Task: estimate the r2SCAN+rVV10 result for rutile TiO2 with 2 La for Ti and 1 O vacancy in 8 formula units (lowest arrangement found, (110) film clamped to the lattice of SnO2, space group P1, the ideal rutile cell's axes a ≤ b) (remark: not checked against measurements; the rutile cell is probably only metastable; the rutile cell is partly reconstructed; for one orientation of the dopants; the film keeps a shear from its dopants' order).
Answer: a-axis lattice constant 4.860 Å, unit-cell dimension b 4.981 Å and c 3.230 Å

Q: What does r2SCAN meta-GGA give for polar orthorhombic (Pca21) HfO2 with N on 3.12% of the anion sites and compensating vacancies on 1.56% of the O sites ((001)-oriented layer strained 0% along both in-plane axes, Hf32O61N2 cell) (remark: not checked against measurements)?
A: The a-axis lattice constant is 5.242 Å, the cell length b is 5.032 Å and the lattice parameter c is 5.077 Å.

Task: estimate the DFT (PBEsol) result for planar-constrained hexagonal h-ZnO doped with La on 12.5% of cation sites and charge-balanced by 6.25% cation vacancies (zero stress, one Zn39La6O48 special quasirandom structure (SQS)) (remark: not checked against measurements).
Answer: a-axis lattice constant 3.449 Å and lattice parameter c 4.664 Å

Task: estimate the r2SCAN+rVV10 result for a CaTiO3-based perovskite alloy with 4 Nd on the Ca sublattice and 4 Al on the Ti sublattice per 8 formula units (P1, one SQS, σ_ij = 0, pseudocubic frame with a ≤ b ≤ c) (remark: not checked against measurements).
Answer: a-axis lattice constant 3.773 Å, unit-cell dimension b 3.788 Å, c 3.794 Å and unit-cell volume per formula unit (V/Z) 54.22 Å^3